First-principles data

Crystal  Space group  Case  Functional  IP [eV]
(010)-oriented ordered Mg$_{0.4}$Cd$_{0.4}$Zn$_{0.2}$S surface  Cm  8.0 Å thin film  GGA-PBEsol  6.25
BaRh2F12  P-1  sheet, 2 layers  HISS  11.59
Cu2HgGeSTe3  Cm  (010) surface, 4.2 Å film  SCAN+rVV10  5.45
(001)-oriented alpha-cesium perrhenate surface  I4$_1$/amd  7.3 Å thin film  GGA-PBEsol  7.35
(11$\bar{2}$0)-oriented SrMg$_2$F$_6$ surface  P$\bar{3}$1m  7.9 Å thin film  HSE  9.91
(010)-oriented strontium metatantalate surface  C2/m  3.9 Å thin film  r²SCAN+rVV10  7.35
RbScO2  -  (110) film, about 10 Å thick (on the ordered crystal's own axes), with Na for the outermost Rb  r²SCAN  5.04
(110)-oriented RbKNaSb surface  F$\bar{4}$3m  14.4 Å thin film  HSE  2.40